First-principles data

[DFT (r2SCAN)] an extra F atom in amorphous Ru70Ta30, mean over cells (remark: not checked against measurements; an unconverged hop may be higher; a learned potential made the glass): zero-point vibrational correction to EP from F2 gas = 0.01 eV